With r2SCAN meta-GGA, we obtain for AgIn3Sb2Te2 (P-4m2) (+2% biaxial strain in the (001) plane) an E_strained − E_unstrained of 4.220 meV atom⁻¹ and a ⟨σ∥⟩ (tension positive) of 0.919 GPa. Calculations on K2AgSbO4 (I-4) (+1% biaxial strain in the (001) plane) with vdW-DF3-opt2 yield an E_strained − E_unstrained of 0.761 meV atom⁻¹ and a ⟨σ∥⟩ (tension positive) of 0.812 GPa. With CHGNet 0.3.0+D3(BJ) (machine-learned potential), we obtain for Y₂Ge₂O₇ (C2/m, No. 12) (+1% (001) biaxial strain) an E_strained − E_unstrained of 1.171 meV atom⁻¹ and a ⟨σ∥⟩ (tension positive) of 1.335 GPa. With r2SCAN meta-GGA, we obtain for Ga₂BN₂P (Imm2, No. 44) (+2% [001] uniaxial strain, lateral dimensions fixed) an E_strained − E_unstrained of 4.408 meV atom⁻¹ and a σ (uniaxial, tension positive) of 6.201 GPa. Calculations on Pd₂In₃ (P3̄m1, No. 164) (-2.4% (0001) biaxial strain) with PET-OMat-S (machine-learned potential) yield an E_strained − E_unstrained of 10.47 meV atom⁻¹ and a ⟨σ∥⟩ (tension positive) of -3.429 GPa. Calculations on Ca₃Tl₃SeS₂Cl₃ (Cm, No. 8) (-2% axial strain in the [100] direction) with r²SCAN+rVV10 yield an E_strained − E_unstrained of 1.549 meV atom⁻¹ and a σ (uniaxial, tension positive) of -0.877 GPa. With LAK, we obtain for MgAlIn₂ (I4̄m2, No. 119) (+1.5% (001) biaxial strain) (remark: doubtful) an E_strained − E_unstrained of 1.862 meV atom⁻¹. Calculations on Ag₂HgGeSe₂Te₂ (Fmm2, No. 42) (-3% axial strain in the [100] direction) with DFT-LDA yield an E_strained − E_unstrained of 3.127 meV atom⁻¹ and a σ (uniaxial, tension positive) of -1.207 GPa. Calculations on monoclinic HfO₂ (P2₁/c, No. 14) (+3% [001] uniaxial strain, lateral dimensions fixed) with GGA-PBEsol yield an E_strained − E_unstrained of 8.900 meV atom⁻¹ and a σ (uniaxial, tension positive) of 9.102 GPa. Calculations on CuAgB2S4 (I-4) (+1.2% biaxial strain in the (100) plane) with GGA-PBEsol yield an E_strained − E_unstrained of 1.905 meV atom⁻¹ and a ⟨σ∥⟩ (tension positive) of 1.716 GPa. Calculations on Pb₄SSe₂Te (P4/mmm, No. 123) (-0.5% (001) biaxial strain) with GGA-PBEsol yield an E_strained − E_unstrained of 0.608 meV atom⁻¹ and a ⟨σ∥⟩ (tension positive) of -0.716 GPa. With PET-OMat-S+D3(BJ) (machine-learned potential), we obtain for CsCl-type KH (+2.4% (001) biaxial strain, out-of-plane dimension fixed) an E_strained − E_unstrained of 3.699 meV atom⁻¹ and a ⟨σ∥⟩ (tension positive) of 1.264 GPa. With r²SCAN+D4, we obtain for ZnIn₂Se₄ (P4̄2m, No. 111) (+1% (001) biaxial strain) an E_strained − E_unstrained of 0.875 meV atom⁻¹ and a ⟨σ∥⟩ (tension positive) of 0.512 GPa. With GGA-PBEsol, we obtain for Al₃NAs₂ (I4̄m2, No. 119) (+1.5% (001) biaxial strain) an E_strained − E_unstrained of 3.341 meV atom⁻¹ and a ⟨σ∥⟩ (tension positive) of 2.022 GPa. Calculations on RbHgScF₆ (P312, No. 149) (+2.4% axial strain in the [112̄0] direction) with r2SCAN meta-GGA yield an E_strained − E_unstrained of 0.866 meV atom⁻¹ and a σ (uniaxial, tension positive) of 0.641 GPa. With PET-OMat-S (machine-learned potential), we obtain for Ti2NbV2Fe (C2/m) (-3% biaxial strain in the (100) plane) an E_strained − E_unstrained of 19.85 meV atom⁻¹ and a ⟨σ∥⟩ (tension positive) of -7.222 GPa. With Buckingham (force field), we obtain for anatase (TiO₂) (+0.8% (001) biaxial strain) an E_strained − E_unstrained of 1.906 meV atom⁻¹ and a ⟨σ∥⟩ (tension positive) of 3.331 GPa. With PET-OMAD-S (machine-learned potential), we obtain for orthorhombic LaYO₃ (Pnma, No. 62) (+2.4% (001) biaxial strain) an E_strained − E_unstrained of 10.59 meV atom⁻¹ and a ⟨σ∥⟩ (tension positive) of 4.580 GPa. With SevenNet-l3i5 (machine-learned potential), we obtain for Co4N (Pm-3m) (+2.4% biaxial strain in the (001) plane) an E_strained − E_unstrained of 8.378 meV atom⁻¹ and a ⟨σ∥⟩ (tension positive) of 5.712 GPa. Calculations on 2H-SnS₂ (+1.6% axial strain in the [112̄0] direction) with rev-vdW-DF2 yield an E_strained − E_unstrained of 1.850 meV atom⁻¹ and a σ (uniaxial, tension positive) of 1.649 GPa. Calculations on bcc Ta (applied [110]–[001] shear of +4.5%) with LAK (remark: doubtful) yield an E_strained − E_unstrained of 10.55 meV atom⁻¹. With GGA-PBEsol, we obtain for TaRuAs (F4̄3m, No. 216) (+3% (111) biaxial strain) an E_strained − E_unstrained of 29.39 meV atom⁻¹ and a ⟨σ∥⟩ (tension positive) of 8.950 GPa. With r2SCAN meta-GGA, we obtain for low cristobalite (SiO₂) (+1% axial strain in the [001] direction) an E_strained − E_unstrained of 0.197 meV atom⁻¹ and a σ (uniaxial, tension positive) of 0.429 GPa. Calculations on Cd₂Mg₃S₂Te₃ (R3m, No. 160) (+2% (0001) biaxial strain, out-of-plane dimension fixed) with rSCAN yield an E_strained − E_unstrained of 6.851 meV atom⁻¹ and a ⟨σ∥⟩ (tension positive) of 1.867 GPa. With DFT-LDA, we obtain for Pb₂Ge₂STe₃ (R3m, No. 160) (+3.6% (0001) biaxial strain) an E_strained − E_unstrained of 17.18 meV atom⁻¹ and a ⟨σ∥⟩ (tension positive) of 2.716 GPa. Calculations on Tl₂Ga₂Se₃Te (R3m, No. 160) (+2.4% (0001) biaxial strain, out-of-plane dimension fixed) with rVV10 yield an E_strained − E_unstrained of 7.923 meV atom⁻¹ and a ⟨σ∥⟩ (tension positive) of 1.647 GPa. With PET-OMAD-S+D3(BJ) (machine-learned potential), we obtain for Al2B3N5 (Imm2) (-1% biaxial strain in the (001) plane) an E_strained − E_unstrained of 2.422 meV atom⁻¹ and a ⟨σ∥⟩ (tension positive) of -5.263 GPa. Calculations on CsHO (Cmc2₁, No. 36) (+1.5% (001) biaxial strain) with DFT-LDA yield an E_strained − E_unstrained of 1.057 meV atom⁻¹ and a ⟨σ∥⟩ (tension positive) of 0.703 GPa. With PET-OMat-S+D3(BJ) (machine-learned potential), we obtain for GeTe₂ (Fdd2, No. 43) (+3% (001) biaxial strain) an E_strained − E_unstrained of 5.757 meV atom⁻¹ and a ⟨σ∥⟩ (tension positive) of 0.839 GPa. Calculations on AgCNS (Pnnm) (+1.5% biaxial strain in the (001) plane) with r2SCAN meta-GGA yield an E_strained − E_unstrained of 0.863 meV atom⁻¹ and a ⟨σ∥⟩ (tension positive) of 0.478 GPa. Calculations on TiIr (Cmmm) (+1.5% biaxial strain in the (001) plane) with MACE-MPA-0 (machine-learned potential) yield an E_strained − E_unstrained of 8.176 meV atom⁻¹ and a ⟨σ∥⟩ (tension positive) of 5.820 GPa. With Stillinger-Weber (force field), we obtain for Cd3Zn2S4Se (R3m) (-1% uniaxial strain along [11-20]) an E_strained − E_unstrained of 0.766 meV atom⁻¹ and a σ (uniaxial, tension positive) of -1.042 GPa.